DFT results

## TiTaMnIr (110) (F-43m, #216), 6.5 Å film
PBEsol results
remark: doubtful
magnetic moment per atom: 0.2 μB per atom